Computed values

r2SCAN+rVV10 gives monoclinic ZrO<sub>2</sub> of space group P21/c doped with Al at a 6.25% cation-site fraction and Cl at a 3.12% anion-site fraction (fully relaxed Zr<sub>30</sub>Al<sub>2</sub>O<sub>62</sub>Cl<sub>2</sub> supercell, one special quasi-random structure) a mean Bader charge of Al of 2.59 e, a mean Bader charge of Zr of 2.68 e, a mean Bader charge of O of -1.35 e and a mean Bader charge of Cl of -0.76 e.

harmonic transition-state theory on optB88-vdW//rev-vdW-DF2 gives *N<sub>2</sub>H<sub>4</sub> → *NH<sub>2</sub>NH + *H on CO*-precovered Mo(321), 9.0 CO* nm⁻² (in-plane cell area 1.11 nm²) (remark: the same calculation in rev-vdW-DF2 missed its lab check on clean surfaces' barriers; the layer rearranges into a lower form than its reference; the layer has a lower arrangement that the search missed; counts from the reactant's rearranged layer; the search may have missed a lower arrangement of the layer) a log10 of the forward rate constant in s⁻¹ (200 °C) of 1.2, a log10 of the forward rate constant in s⁻¹ (300 °C) of 3.3 and a log10 of the forward rate constant in s⁻¹ (400 °C) of 4.8.